First-principles data

Cs3VO8C (space group Cm, monoclinic)
functional: r²SCAN
number of electrons in occupied 5p states per Cs atom: 5.9
centre of gravity of the occupied Cs 5p states with respect to the top of the valence band: -7.27 eV
number of electrons in occupied 3d states per V atom: 2.9
centre of gravity of the occupied V 3d states with respect to the top of the valence band: -3.50 eV
number of electrons in occupied 2p states per C atom: 1.4
centre of gravity of the occupied C 2p states with respect to the top of the valence band: -6.24 eV

Cu6La5O4S7 (space group Imma, orthorhombic)
functional: r²SCAN
number of electrons in occupied 5d states per La atom: 1.3
occupied La 5d band centre relative to E_F: -3.78 eV
number of electrons in occupied 4f states per La atom: 0.2
occupied La 4f band centre relative to E_F: -2.74 eV
number of electrons in occupied 3d states per Cu atom: 9.7
occupied Cu 3d band centre relative to E_F: -2.13 eV

SnAlPd14 (space group P4/mmm, tetragonal)
functional: r²SCAN
number of electrons in occupied 4d states per Pd atom: 9.3
occupied Pd 4d band centre relative to E_F: -2.59 eV
number of electrons in occupied 3p states per Al atom: 1.9
occupied Al 3p band centre relative to E_F: -3.90 eV
number of electrons in occupied 5s states per Sn atom: 1.3
occupied Sn 5s band centre relative to E_F: -8.33 eV

InLaNa2Cl6 (space group R3, rhombohedral)
functional: r2SCAN+rVV10
number of electrons in occupied 5d states per La atom: 1.5
number of electrons in occupied 4f states per La atom: 0.2
centre of gravity of the occupied La 4f states with respect to the top of the valence band: -2.16 eV
number of electrons in occupied 5s states per In atom: 1.9
centre of gravity of the occupied In 5s states with respect to the top of the valence band: -1.70 eV
number of electrons in occupied 5p states per In atom: 0.7

CaPdAuGa2 (space group I-4m2)
functional: r²SCAN
number of electrons in occupied 4d states per Pd atom: 9.4
occupied Pd 4d band centre relative to E_F: -3.17 eV
number of electrons in occupied 5d states per Au atom: 9.6
occupied Au 5d band centre relative to E_F: -5.23 eV
number of electrons in occupied 4s states per Ga atom: 1.3
occupied Ga 4s band centre relative to E_F: -6.74 eV

steedeite (Mn2NaH2Si3BO11)
functional: r2SCAN+U
number of electrons in occupied 3d states per Mn atom: 5.2
centre of gravity of the occupied Mn 3d states with respect to the top of the valence band: -2.36 eV
number of electrons in occupied 1s states per H atom: 0.3
centre of gravity of the occupied H 1s states with respect to the top of the valence band: -7.54 eV
number of electrons in occupied 3p states per Si atom: 0.9
centre of gravity of the occupied Si 3p states with respect to the top of the valence band: -6.09 eV

Ba5Zn2Sn (space group I4/mcm)
functional: r²SCAN
number of electrons in occupied 5p states per Ba atom: 6.0
occupied Ba 5p band centre relative to E_F: -14.46 eV
number of electrons in occupied 3d states per Zn atom: 10
occupied Zn 3d band centre relative to E_F: -7.12 eV
number of electrons in occupied 5s states per Sn atom: 1.8
occupied Sn 5s band centre relative to E_F: -6.54 eV

RhCa5 (space group Pnma, orthorhombic)
functional: r²SCAN
number of electrons in occupied 4d states per Rh atom: 9.1
occupied Rh 4d band centre relative to E_F: -1.89 eV

GaInN2 (space group Pmc21, orthorhombic)
functional: r²SCAN
number of electrons in occupied 5s states per In atom: 0.8
centre of gravity of the occupied In 5s states with respect to the top of the valence band: -5.72 eV
number of electrons in occupied 5p states per In atom: 0.9
centre of gravity of the occupied In 5p states with respect to the top of the valence band: -3.01 eV
number of electrons in occupied 4s states per Ga atom: 0.8
centre of gravity of the occupied Ga 4s states with respect to the top of the valence band: -7.33 eV

CaSr3Sb2S (space group Immm, orthorhombic)
functional: r2SCAN+rVV10
number of electrons in occupied 5s states per Sb atom: 1.8
centre of gravity of the occupied Sb 5s states with respect to the top of the valence band: -8.04 eV
number of electrons in occupied 5p states per Sb atom: 4.9
centre of gravity of the occupied Sb 5p states with respect to the top of the valence band: -1.16 eV
number of electrons in occupied 3p states per S atom: 5.4
centre of gravity of the occupied S 3p states with respect to the top of the valence band: -3.82 eV

La6Ni2Cu (space group Immm)
functional: r²SCAN
number of electrons in occupied 3d states per Cu atom: 9.7
occupied Cu 3d band centre relative to E_F: -2.93 eV

AuCl3 (space group P21/c, monoclinic)
functional: r2SCAN+rVV10
number of electrons in occupied 5d states per Au atom: 9.0
centre of gravity of the occupied Au 5d states with respect to the top of the valence band: -3.78 eV
number of electrons in occupied 3p states per Cl atom: 5.3
centre of gravity of the occupied Cl 3p states with respect to the top of the valence band: -2.01 eV

In2RhMg6 (space group P-62m, hexagonal)
functional: r²SCAN
number of electrons in occupied 4d states per Rh atom: 9.0
occupied Rh 4d band centre relative to E_F: -2.13 eV
number of electrons in occupied 5s states per In atom: 1.6
occupied In 5s band centre relative to E_F: -5.53 eV
number of electrons in occupied 5p states per In atom: 3.3
occupied In 5p band centre relative to E_F: -2.58 eV

CoSc2As (space group P21/m, monoclinic)
functional: r²SCAN
number of electrons in occupied 3d states per Sc atom: 1.9
occupied Sc 3d band centre relative to E_F: -1.98 eV
number of electrons in occupied 3d states per Co atom: 8.0
occupied Co 3d band centre relative to E_F: -1.56 eV
number of electrons in occupied 4s states per As atom: 1.6
occupied As 4s band centre relative to E_F: -11.81 eV

InPdSr (space group C2/m, monoclinic)
functional: r²SCAN
number of electrons in occupied 4d states per Pd atom: 9.5
occupied Pd 4d band centre relative to E_F: -2.90 eV
number of electrons in occupied 5s states per In atom: 1.4
occupied In 5s band centre relative to E_F: -5.33 eV
number of electrons in occupied 5p states per In atom: 2.5
occupied In 5p band centre relative to E_F: -1.79 eV

ZnPt2Y3 (space group P4/mmm, tetragonal)
functional: r²SCAN
number of electrons in occupied 4d states per Y atom: 2.2
occupied Y 4d band centre relative to E_F: -2.60 eV
number of electrons in occupied 5d states per Pt atom: 9.0
occupied Pt 5d band centre relative to E_F: -3.49 eV
number of electrons in occupied 3d states per Zn atom: 9.9
occupied Zn 3d band centre relative to E_F: -7.37 eV

CrGa2InSe6 (space group C2/c, monoclinic)
functional: r²SCAN
number of electrons in occupied 5s states per In atom: 1.0
centre of gravity of the occupied In 5s states with respect to the top of the valence band: -6.21 eV
number of electrons in occupied 5p states per In atom: 1.6
number of electrons in occupied 4s states per Ga atom: 1.0
centre of gravity of the occupied Ga 4s states with respect to the top of the valence band: -7.57 eV
number of electrons in occupied 4p states per Ga atom: 1.7

RbCr2Cl6 (space group P-31m)
functional: r2SCAN+U+rVV10
number of electrons in occupied 4p states per Rb atom: 6.0
centre of gravity of the occupied Rb 4p states with respect to the top of the valence band: -11.08 eV
number of electrons in occupied 3d states per Cr atom: 4.5
centre of gravity of the occupied Cr 3d states with respect to the top of the valence band: -3.43 eV
number of electrons in occupied 3p states per Cl atom: 5.5
centre of gravity of the occupied Cl 3p states with respect to the top of the valence band: -4.24 eV

W5Nb (space group Cmmm, orthorhombic)
functional: r²SCAN
number of electrons in occupied 4d states per Nb atom: 4.3
occupied Nb 4d band centre relative to E_F: -2.72 eV
number of electrons in occupied 5d states per W atom: 4.9
occupied W 5d band centre relative to E_F: -2.88 eV

Co4MgO8 (space group R3m, rhombohedral)
functional: r2SCAN+U
number of electrons in occupied 3d states per Co atom: 7.0
centre of gravity of the occupied Co 3d states with respect to the top of the valence band: -3.20 eV
number of electrons in occupied 2p states per O atom: 5.0
centre of gravity of the occupied O 2p states with respect to the top of the valence band: -3.17 eV

VSnInBr6 (space group P312, trigonal)
functional: r2SCAN+U+rVV10
number of electrons in occupied 5s states per In atom: 1.9
centre of gravity of the occupied In 5s states with respect to the top of the valence band: -2.79 eV
number of electrons in occupied 5p states per In atom: 0.9
number of electrons in occupied 5s states per Sn atom: 1.7
centre of gravity of the occupied Sn 5s states with respect to the top of the valence band: -6.02 eV
number of electrons in occupied 5p states per Sn atom: 1.6

Sn2CaN2 (space group R-3m, rhombohedral)
functional: r2SCAN+rVV10
number of electrons in occupied 5s states per Sn atom: 1.6
centre of gravity of the occupied Sn 5s states with respect to the top of the valence band: -5.22 eV
number of electrons in occupied 5p states per Sn atom: 1.6
centre of gravity of the occupied Sn 5p states with respect to the top of the valence band: -2.67 eV
number of electrons in occupied 2p states per N atom: 4.4
centre of gravity of the occupied N 2p states with respect to the top of the valence band: -2.90 eV

C5H2N4 (space group Pca21, orthorhombic)
functional: r2SCAN+rVV10
number of electrons in occupied 2p states per C atom: 2.3
centre of gravity of the occupied C 2p states with respect to the top of the valence band: -5.18 eV
number of electrons in occupied 1s states per H atom: 0.4
centre of gravity of the occupied H 1s states with respect to the top of the valence band: -7.96 eV
number of electrons in occupied 2p states per N atom: 3.6
centre of gravity of the occupied N 2p states with respect to the top of the valence band: -3.88 eV

NaInNpS4 (space group Imma)
functional: r2SCAN+rVV10
number of electrons in occupied 3p states per S atom: 4.6
centre of gravity of the occupied S 3p states with respect to the top of the valence band: -1.92 eV

C4H14O6P2Sn (space group P21/c, monoclinic)
functional: r2SCAN+rVV10
number of electrons in occupied 5s states per Sn atom: 1.0
centre of gravity of the occupied Sn 5s states with respect to the top of the valence band: -5.48 eV
number of electrons in occupied 5p states per Sn atom: 1.3
centre of gravity of the occupied Sn 5p states with respect to the top of the valence band: -4.08 eV
number of electrons in occupied 1s states per H atom: 0.8
centre of gravity of the occupied H 1s states with respect to the top of the valence band: -5.07 eV

Nd5LaN6 (space group C2/m, monoclinic)
functional: r²SCAN
number of electrons in occupied 2p states per N atom: 4.1
centre of gravity of the occupied N 2p states with respect to the top of the valence band: -1.37 eV

Ag2SeF6 (space group P42/mnm, tetragonal)
functional: r²SCAN
number of electrons in occupied 4d states per Ag atom: 9.9
centre of gravity of the occupied Ag 4d states with respect to the top of the valence band: -1.16 eV
number of electrons in occupied 4p states per Se atom: 1.7
centre of gravity of the occupied Se 4p states with respect to the top of the valence band: -7.51 eV
number of electrons in occupied 2p states per F atom: 5.5
centre of gravity of the occupied F 2p states with respect to the top of the valence band: -4.57 eV

TiBiAsO5 (space group P-1, triclinic)
functional: r2SCAN+rVV10
number of electrons in occupied 4s states per As atom: 1.3
centre of gravity of the occupied As 4s states with respect to the top of the valence band: -6.99 eV
number of electrons in occupied 4p states per As atom: 1.7
centre of gravity of the occupied As 4p states with respect to the top of the valence band: -4.20 eV
number of electrons in occupied 2p states per O atom: 4.9
centre of gravity of the occupied O 2p states with respect to the top of the valence band: -3.18 eV

Nd2TeO6 (space group P212121)
functional: r²SCAN
number of electrons in occupied 2p states per O atom: 4.9
centre of gravity of the occupied O 2p states with respect to the top of the valence band: -1.78 eV

RuPrBa2O6 (space group C2/m, monoclinic)
functional: r²SCAN
number of electrons in occupied 2p states per O atom: 5.0
centre of gravity of the occupied O 2p states with respect to the top of the valence band: -2.39 eV

Au2PrSi2 (space group I4/mmm, tetragonal)
functional: r²SCAN
number of electrons in occupied 5d states per Pr atom: 2.3
occupied Pr 5d band centre relative to E_F: -2.94 eV
number of electrons in occupied 5d states per Au atom: 9.6
occupied Au 5d band centre relative to E_F: -5.67 eV
number of electrons in occupied 3p states per Si atom: 3.1
occupied Si 3p band centre relative to E_F: -4.08 eV

CaLa4Co (space group P21/m)
functional: r²SCAN
number of electrons in occupied 5d states per La atom: 2.4
occupied La 5d band centre relative to E_F: -1.14 eV
number of electrons in occupied 4f states per La atom: 0.1
occupied La 4f band centre relative to E_F: -1.10 eV
number of electrons in occupied 3d states per Co atom: 7.9
occupied Co 3d band centre relative to E_F: -1.65 eV